Compound	Space group	System	Method	E_ad of O using r²SCAN [eV]
Co-Pt compound CoPt	C2/m, No. 12	(001) facet, slab: large	r2SCAN meta-GGA	1.22
LiPd3O4	Pmmm	(001) surface	r2SCAN meta-GGA	3.58